DFT results

When a Ga atom (bonded to 4 O; 3.42 Å from the defect) at interstitial H (charge +1; as a hydroxyl; nearest metals Ga at 2.5 Å, Ga at 2.6 Å, In at 2.8 Å, Ga at 2.8 Å and In at 2.9 Å) in amorphous In-Ga oxide (In:Ga = 1:5) is calculated with r2SCAN (remark: such values missed their lab check; a learned potential made the glass), the nuclear quadrupole coupling constant C_Q of ⁷¹Ga is -11.8 MHz and the EFG asymmetry parameter η is 0.68.
When a Ga atom (bonded to 6 O; 3.48 Å from the defect) at an O vacancy (charge 0; the missing O was bonded to 3 Ga; nearest metals Ga at 1.5 Å, Ga at 1.6 Å, Ga at 2.1 Å, Ga at 3.2 Å and Ga at 3.4 Å) in a-Ga2O3 is calculated with LAK on r2SCAN geometries (remark: such values missed their lab check; a learned potential made the glass), the nuclear quadrupole coupling constant C_Q of ⁷¹Ga is -13.6 MHz.
We ran HSE06 on r2SCAN geometries on a Ga atom (neighbours O at 1.88, 1.96, 1.97 and 1.98 Å; H at 1.66 Å; nearest metal Zn at 2.91 Å; 1.66 Å from the defect) at an O vacancy holding one H (charge +1; as H on metal; the missing O was bonded to 1 In, 2 Ga and 1 Zn; nearest metals Ga at 2.0 Å, Zn at 2.1 Å, In at 2.3 Å, Ga at 2.4 Å and Ga at 3.4 Å) in amorphous mixed oxide of indium, gallium and zinc in the atomic proportions 2:3:1 (remark: such values missed their lab check; a learned potential made the glass; includes a lasting rearrangement of the glass) and found that its nuclear quadrupole coupling constant C_Q of ⁷¹Ga is 20.7 MHz and its EFG asymmetry parameter η is 0.74.
When a Ga atom (with a share of the trapped electrons; neighbours O at 1.89, 1.90, 1.95 and 2.10 Å; nearest metal Ga at 2.38 Å; 1.45 Å from the defect) at an O vacancy with one H 3.9 Å away (charge -1; as H on metal; the missing O was bonded to 2 Ga and 2 Zn; the metals nearest to the vacant site are Ga at 1.4 Å, Ga at 1.7 Å, Ga at 2.1 Å, Ga at 3.0 Å and Ga at 3.6 Å) in amorphous Ga-Zn mixed oxide with a molar Ga-to-Zn ratio of 5:1 is calculated with LAK on r2SCAN geometries (remark: such values missed their lab check; a learned potential made the glass; metals trap two of the electrons; the sign means little, as η is near 1), the nuclear quadrupole coupling constant C_Q of ⁷¹Ga is -13.8 MHz and the EFG asymmetry parameter η is 0.84.
We ran r2SCAN on a Ga atom (bonded to 4 O; 3.04 Å from the defect) at an O vacancy holding one H (charge +1; as H on metal; the missing O was bonded to 2 In and 2 Zn; nearest metals In at 1.9 Å, Zn at 2.0 Å, Zn at 2.2 Å, In at 3.0 Å and Ga at 3.0 Å) in amorphous mixed oxide of indium, gallium and zinc in the atomic proportions 1:1:4 (remark: such values missed their lab check; a learned potential made the glass) and found that its nuclear quadrupole coupling constant C_Q of ⁷¹Ga is 16.3 MHz and its EFG asymmetry parameter η is 0.37.
When a Ga atom (bonded to 4 O; 2.90 Å from the defect) at an O vacancy holding one H (charge +1; as H on metal; the missing O was bonded to 1 In and 2 Ga; nearest metals Ga at 1.9 Å, In at 2.2 Å, Ga at 2.3 Å, Ga at 3.1 Å and Ga at 3.7 Å) in amorphous In-Ga mixed oxide with a molar In-to-Ga ratio of 1:2 is calculated with r2SCAN (remark: such values missed their lab check; a learned potential made the glass), the nuclear quadrupole coupling constant C_Q of ⁷¹Ga is -6.7 MHz and the EFG asymmetry parameter η is 0.88.
When a Ga atom (bonded to 5 O at 1.84 to 2.05 Å) in amorphous mixed oxide of indium, gallium and zinc in the atomic proportions 1:4:1 (defect-free, quenched sample 6) is calculated with r2SCAN with semicore states (remark: such values missed their lab check; a learned potential made the glass), the nuclear quadrupole coupling constant C_Q of ⁷¹Ga is -11.6 MHz.
When a Ga atom (bonded to 4 O at 1.82 to 1.91 Å) in amorphous mixed oxide of indium, gallium and zinc in the atomic proportions 10:1:1 (defect-free, quenched sample 5) is calculated with LAK on r2SCAN geometries (remark: such values missed their lab check; a learned potential made the glass), the nuclear quadrupole coupling constant C_Q of ⁷¹Ga is 18.7 MHz.
When a Ga atom (bonded to 5 O at 1.85 to 2.04 Å) in amorphous mixed oxide of indium, gallium and zinc in the atomic proportions 1:3:6 (defect-free, quenched sample 8) is calculated with r2SCAN with semicore states (remark: such values missed their lab check; a learned potential made the glass), the nuclear quadrupole coupling constant C_Q of ⁷¹Ga is -20.0 MHz.
We ran r2SCAN on a Ga atom (bonded to 5 O; 3.11 Å from the defect) at interstitial H (charge -1; as H on metal; nearest metals In at 1.8 Å, In at 1.8 Å, Ga at 3.0 Å, Ga at 3.1 Å and In at 3.3 Å) in amorphous In-Ga mixed oxide with a molar In-to-Ga ratio of 2:1 (remark: such values missed their lab check; a learned potential made the glass; usually not the lowest form at this charge) and found that its nuclear quadrupole coupling constant C_Q of ⁷¹Ga is 24.9 MHz and its EFG asymmetry parameter η is 0.31.
When a Ga atom (bonded to 4 O; 3.11 Å from the defect) at interstitial H (charge -1; as a hydroxyl; nearest metals Zn at 2.3 Å, Zn at 2.4 Å, Ga at 2.6 Å, Zn at 2.8 Å and Ga at 3.1 Å) in amorphous In-Ga-Zn oxide (In:Ga:Zn = 1:2:1) is calculated with r2SCAN (remark: such values missed their lab check; a learned potential made the glass; metals trap two of the electrons, and in HSE06 such forms are almost never as stable as charge +1; the sign means little, as η is near 1), the nuclear quadrupole coupling constant C_Q of ⁷¹Ga is 11.3 MHz and the EFG asymmetry parameter η is 0.92.
We ran LAK on r2SCAN geometries on a Ga atom (bonded to 4 O at 1.79 to 1.90 Å) in amorphous mixed oxide of indium, gallium and zinc in the atomic proportions 3:2:1 (defect-free, quenched sample 7) (remark: such values missed their lab check; a learned potential made the glass) and found that its nuclear quadrupole coupling constant C_Q of ⁷¹Ga is -26.0 MHz.
We ran LAK on r2SCAN geometries on a Ga atom (bonded to 5 O; 3.85 Å from the defect) at an O vacancy holding two H (charge 0; as two H on metals; the missing O was bonded to 4 In; nearest metals In at 2.1 Å, In at 2.2 Å, In at 2.4 Å, In at 2.6 Å and In at 3.8 Å) in amorphous mixed oxide of indium, gallium and zinc in the atomic proportions 3:1:1 (remark: such values missed their lab check; a learned potential made the glass; the structure isn't a minimum in HSE06) and found that its nuclear quadrupole coupling constant C_Q of ⁷¹Ga is -17.3 MHz.
We ran r2SCAN on a Ga atom (bonded to 5 O; to 4 O without the defect; 3.39 Å from the defect) at an O vacancy holding one H (charge +1; as H on metal; the missing O was bonded to 2 Ga and 1 Zn; nearest metals Ga at 1.7 Å, Zn at 2.0 Å, Ga at 2.9 Å, Zn at 3.1 Å and Ga at 3.4 Å) in amorphous Ga-Zn mixed oxide with a molar Ga-to-Zn ratio of 1:5 (remark: such values missed their lab check; a learned potential made the glass) and found that its nuclear quadrupole coupling constant C_Q of ⁷¹Ga is -23.1 MHz and its EFG asymmetry parameter η is 0.46.
When a Ga atom (neighbours O at 1.82, 1.86 and 1.90 Å; H at 1.60 Å; nearest metal In at 2.97 Å; 1.6 Å from the defect) at an O vacancy holding one H (charge -1; as H on metal; the missing O was bonded to 2 In, 1 Ga and 1 Zn; nearest metals Ga at 2.1 Å, In at 2.2 Å, Zn at 2.2 Å, In at 2.4 Å and Zn at 3.2 Å) in amorphous mixed oxide of indium, gallium and zinc in the atomic proportions 1:3:2 is calculated with r2SCAN (remark: such values missed their lab check; a learned potential made the glass; it may ionize in a larger cell; metals trap two of the electrons, and in HSE06 such forms are almost never as stable as charge +1), the nuclear quadrupole coupling constant C_Q of ⁷¹Ga is -17.6 MHz and the EFG asymmetry parameter η is 0.56.
We ran r2SCAN on a Ga atom (bonded to 4 O; 3.79 Å from the defect) at an O vacancy with one H 3.5 Å away (charge -1; as H on metal; the missing O was bonded to 3 In and 1 Zn; the metals nearest to the vacant site are Zn at 1.5 Å, Zn at 1.7 Å, Zn at 1.8 Å, Zn at 2.4 Å and Zn at 3.2 Å) in a-InGaZnO4 (remark: such values missed their lab check; a learned potential made the glass; metals trap two of the electrons, and in HSE06 such forms are almost never as stable as charge +1; includes a lasting rearrangement of the glass) and found that its nuclear quadrupole coupling constant C_Q of ⁷¹Ga is 10.7 MHz and its EFG asymmetry parameter η is 0.84.
When a Ga atom (bonded to 4 O; 3.47 Å from the defect) at an O vacancy (charge 0; the missing O was bonded to 2 Ga and 1 Zn; nearest metals Zn at 1.5 Å, Ga at 1.9 Å, Ga at 2.4 Å, Ga at 2.9 Å and Zn at 3.2 Å) in amorphous Ga-Zn mixed oxide with a molar Ga-to-Zn ratio of 1:2 is calculated with LAK on r2SCAN geometries (remark: such values missed their lab check; a learned potential made the glass; includes a lasting rearrangement of the glass), the nuclear quadrupole coupling constant C_Q of ⁷¹Ga is -29.3 MHz.
When a Ga atom (bonded to 5 O; 3.40 Å from the defect) at an O vacancy holding one H (charge -1; as H on metal; the missing O was bonded to 2 In and 2 Zn; nearest metals In at 2.0 Å, Zn at 2.0 Å, In at 2.1 Å, Zn at 2.3 Å and Ga at 3.4 Å) in amorphous mixed oxide of indium, gallium and zinc in the atomic proportions 2:1:2 is calculated with r2SCAN (remark: such values missed their lab check; a learned potential made the glass; it may ionize in a larger cell; metals trap two of the electrons, and in HSE06 such forms are almost never as stable as charge +1), the nuclear quadrupole coupling constant C_Q of ⁷¹Ga is -14.8 MHz and the EFG asymmetry parameter η is 0.56.
When a Ga atom (bonded to 4 O; 3.81 Å from the defect) at an O vacancy holding one H (charge -1; as H on metal; the missing O was bonded to 2 Ga and 1 Zn; nearest metals Ga at 1.2 Å, Ga at 1.8 Å, Zn at 2.1 Å, Ga at 3.4 Å and Ga at 3.7 Å) in amorphous Ga-Zn mixed oxide with a molar Ga-to-Zn ratio of 1:1 is calculated with LAK on r2SCAN geometries (remark: such values missed their lab check; a learned potential made the glass; metals trap two of the electrons), the nuclear quadrupole coupling constant C_Q of ⁷¹Ga is 14.9 MHz.
When a Ga atom (bonded to 5 O; 3.22 Å from the defect) at interstitial H (charge +1; as a hydroxyl; nearest metals Ga at 2.5 Å, In at 2.6 Å, Ga at 2.6 Å, Ga at 2.7 Å and In at 2.8 Å) in amorphous In-Ga mixed oxide with a molar In-to-Ga ratio of 1:1 is calculated with HSE06 on r2SCAN geometries (remark: such values missed their lab check; a learned potential made the glass; includes a lasting rearrangement of the glass), the nuclear quadrupole coupling constant C_Q of ⁷¹Ga is -18.4 MHz.
When a Ga atom (bonded to 4 O; 2.34 Å from the defect) at interstitial H (charge -1; as H on metal; nearest metals Ga at 1.6 Å, Zn at 2.1 Å, Ga at 2.3 Å, Ga at 2.9 Å and Ga at 3.1 Å) in amorphous Ga-Zn mixed oxide with a molar Ga-to-Zn ratio of 2:1 is calculated with LAK on r2SCAN geometries (remark: such values missed their lab check; a learned potential made the glass; usually not the lowest form at this charge; includes a lasting rearrangement of the glass), the nuclear quadrupole coupling constant C_Q of ⁷¹Ga is 23.0 MHz.
When a Ga atom (bonded to 5 O; 2.49 Å from the defect) at an O vacancy holding one H (charge -1; as H on metal; the missing O was bonded to 3 In and 1 Ga; nearest metals In at 2.1 Å, In at 2.2 Å, Ga at 2.5 Å, In at 2.7 Å and In at 3.6 Å) in amorphous In-Ga mixed oxide with a molar In-to-Ga ratio of 3:1 is calculated with LAK on r2SCAN geometries (remark: such values missed their lab check; a learned potential made the glass; it may ionize in a larger cell; metals trap two of the electrons, and in HSE06 such forms are almost never as stable as charge +1), the nuclear quadrupole coupling constant C_Q of ⁷¹Ga is 37.2 MHz.
We ran r2SCAN with semicore states on a Ga atom (bonded to 5 O at 1.84 to 2.08 Å) in amorphous In-Ga-Zn oxide (In:Ga:Zn = 5:1:6) (defect-free, quenched sample 5) (remark: such values missed their lab check; a learned potential made the glass) and found that its nuclear quadrupole coupling constant C_Q of ⁷¹Ga is 13.1 MHz.